Task: estimate the rSCAN result for substitutional mercury on the aluminum site (Hg_Al) (next to 6 Al and 6 Nb) in hafnium niobium aluminum carbide (HfNb7Al2C6) (space group P3m1) (25% Hg).
Answer: density of states within about 0.4 eV of the Fermi energy 0.261 states/eV per atom